DFT results

monolayer InSe on ZrTe2 by r2SCAN+rVV10 => unrelaxed work of separation W_sep 0.279 J/m^2, interlayer distance 3.22 Å, contact work function 5.05 eV, vacuum level shift on adding the 2D layer -0.0161 eV
ML WS₂ supported on NiSi₂ (111) by r2SCAN+rVV10 => unrelaxed work of separation W_sep 0.350 J/m^2, interlayer distance 3.17 Å, contact work function 4.66 eV, vacuum level shift on adding the 2D layer -0.0492 eV
ML PbI₂ supported on Td-WTe₂ by r2SCAN+rVV10 => unrelaxed work of separation W_sep 0.196 J/m^2, interlayer distance 3.57 Å, contact work function 4.59 eV, vacuum level shift on adding the 2D layer -0.0289 eV
monolayer MoSSe (Se side down) on Ru(0001) by r2SCAN+rVV10 => unrelaxed work of separation W_sep 1.39 J/m^2, interlayer distance 2.43 Å, contact work function 5.16 eV, vacuum level shift on adding the 2D layer 0.0983 eV